First-principles data

When Mo single atom on freestanding graphene with a V_6 hole (one C6 ring removed) edged by 6 substitutional N atoms is calculated with HSE06+rVV10 on r2SCAN+rVV10 geometries (remark: the same calculation in r2SCAN+rVV10 missed its lab check), the binding energy at the most stable site, relative to the free atom (positive = bound) is 4.95 eV and the lowest-energy-site energy with respect to an adatom on the pristine monolayer is -4.68 eV.
We ran transition-state theory on CCSD(T)//PBE0-D3(BJ) with Lindemann falloff on the gas-phase reaction BH2N(CH3)2 → BN(CH3)2 + H2 (remark: the same calculation in ωB97M-V missed its lab check on main-group rates) and found that its log10 k(T, p) in s⁻¹ for T = 300 °C, p = 100 Pa, bath gas N2 is -20.8.
We ran HISS on a vacancy of O next to interstitial H in InGaZnO4 in P2/m (with its cations ordered, on the O site with 3 In + 1 Zn neighbours at a mean 2.12 Å, net spin 1 μB at charge +2 and 0 μB at charge +1, in a metastable form at charge +1) (remark: one charge is never the lowest (negative U); the pair isn't bound at some charges; such values missed their lab check) and found that its vertical emission energy for recombination of a conduction band electron with the defect in charge state +2 is 0.07 eV, its vertical photoionisation energy for electron release from charge state +1 is 2.58 eV, its photon energy of vertical emission on hole capture at charge +1, if radiative is 1.46 eV and its vertical excitation energy from the VBM to the defect level, initial charge state +2 is 3.98 eV.
We ran harmonic transition-state theory on r2SCAN+rVV10//rev-vdW-DF2 on the decomposition of surface-bound CHCHCHCHCHO to surface-bound CHCHCCHCHO and hydrogen adatom on Cu(111) (remark: the same calculation in rev-vdW-DF2 missed its lab check on barriers) and found that its log10 of the forward rate coefficient in s⁻¹ at 200 °C is 2.2, its log10 of the forward rate coefficient in s⁻¹ at 300 °C is 4.2, its log10 of the forward rate coefficient in s⁻¹ at 400 °C is 5.6 and its 300 °C reverse rate constant per site at unit coverages, log10(k/s⁻¹) is 6.3.
We ran r2SCAN-D4//ωB97X-D3(BJ) on the gas-phase dissociative electron attachment e⁻ + InH(NMe3) → In(NMe3)⁻ + H (remark: not checked against measurements) and found that its thermodynamic threshold (T = 0 K) is 2.33 eV.
We ran RPBE//r2SCAN+rVV10 on the reaction Zr* + F* + CH4(g) → Zr(CH3)* + HF(g) at the added Zr atom (originally bonded to 6 F) on β-ZrF4(100) with one added ZrF4 unit (A = 1.54 nm² per surface cell) (remark: not checked against measurements) and found that its ligand uptake energy (negative = exothermic) is 2.39 eV.
We ran scalar-relativistic r2SCAN on a pair of neutral H and Ar atoms in vacuum (lowest state found, V(r)/(Z_1Z_2e²/4πε_0r)) (remark: not checked against measurements) and found that its screening function at r = 0.6 Å is 0.0927, its screening function at r = 0.7 Å is 0.0644, its screening function at r = 0.8 Å is 0.0459, its screening function at r = 0.9 Å is 0.0339, its screening function at r = 1 Å is 0.0259 and its screening function at r = 1.1 Å is 0.0204.
When the reaction Mo(CO)6 → Mo(CO)5* + CO at a full inhibitor layer of bis(dimethylamino)dimethylsilane (bound by SiMe2(NMe2)2 + H* → SiC4H12N* + C2H7N; 1.8 per nm²), less one molecule per cell, on a-Al2O3 slab with 7.2 surface OH per nm² (slab cell with a surface area of 1.11 nm²) is calculated with optB88-vdW//r2SCAN+rVV10 (remark: not checked against measurements; an unconfirmed saddle; one patch of a glass that a learned potential made; the slab has a lower form), the saddle-point energy relative to the isolated reactants is 0.16 eV and the surface reaction barrier starting from the adsorbed state is 1.09 eV.